First-principles data

Q: What does r2SCAN give for Al12 Mo1 (Im-3, #204)?
A: The mean density of states in a window of roughly ±0.4 eV centred on E_F is 0.314 states/eV per atom.

Q: What does optB88-vdW give for V substituting for Hf (site 2 of 2) in Hf5NbN6 (R32) (1 in 20)?
A: The mean density of states in a window of roughly ±0.4 eV centred on E_F is 0.310 states/eV per atom.

Task: estimate the PBEsol result for In7 Te1 (Fm-3m, #225).
Answer: mean density of states in a window of roughly ±0.4 eV centred on E_F 0.442 states/eV per atom

Q: What does r2SCAN-L give for v_Au⁰ in Au4 Ca3 La1 (Im-3m, #229) (32 atoms per supercell)?
A: The mean density of states in a window of roughly ±0.4 eV centred on E_F is 0.702 states/eV per atom.

Q: What does GFN1-xTB (tight binding) give for Ga substituting for Sn in SnSi7 (P21/m) (1 in 8)?
A: The mean density of states in a window of roughly ±0.4 eV centred on E_F is 0.130 states/eV per atom.

Q: What does r2SCAN+D3(BJ)-ATM give for Pt_Cu in Cu1 Ga2 Rh4 Zn1 (P4/mmm, #123) (1 out of 4)?
A: The mean density of states in a window of roughly ±0.4 eV centred on E_F is 0.581 states/eV per atom.

Task: estimate the r2SCAN result for a neutral Al-on-Fe antisite in TiFe2Al (Fm-3m) (32-atom cell).
Answer: mean density of states in a window of roughly ±0.4 eV centred on E_F 0.681 states/eV per atom, spin polarization around the Fermi energy -65.42 %, net spin magnetisation per cell 6.199 Bohr magnetons and maximum atom-resolved spin moment 1.444 Bohr magnetons

Q: What does r2SCAN give for Zn substituting for Ag in Ag2Cu3Al8 (Cmmm) (1 in 4)?
A: The mean density of states in a window of roughly ±0.4 eV centred on E_F is 0.249 states/eV per atom.

Q: What does HSE06 give for P_S in Ag1 S6 Ti3 (P-31c, #163) (1 out of 24)?
A: The mean density of states in a window of roughly ±0.4 eV centred on E_F is 0.280 states/eV per atom.

Q: What does HSE06+D3(BJ) give for Al_Sn in S4 Se2 Sn2 Ta1 (P-3m1, #164) (1 out of 8)?
A: The mean density of states in a window of roughly ±0.4 eV centred on E_F is 0.254 states/eV per atom.

Task: estimate the PBEsol result for v_S⁰ (next to 3 Li, 2 Mn and 1 Sc) in Li2 Mn1 S4 Sc1 (P2/m, #10) (32 atoms per supercell).
Answer: mean density of states in a window of roughly ±0.4 eV centred on E_F 0.216 states/eV per atom, spin polarization around the Fermi energy 36.60 %, net spin magnetisation per cell 18 Bohr magnetons and maximum atom-resolved spin moment 4.102 Bohr magnetons

Task: estimate the optB86b-vdW result for v_Pd⁰ in Al1 Mg3 Pd4 (I4/mmm, #139) (32 atoms per supercell).
Answer: mean density of states in a window of roughly ±0.4 eV centred on E_F 0.386 states/eV per atom